Sr2Rh3Ir (space group R-3m)
functional: r2SCAN meta-GGA
shear modulus: 46.8 GPa
Young's modulus: 125 GPa
Poisson ratio: 0.34
density: 9.86 g/cm³
hydrostatic bulk modulus: 127 GPa
universal anisotropy index: 0.08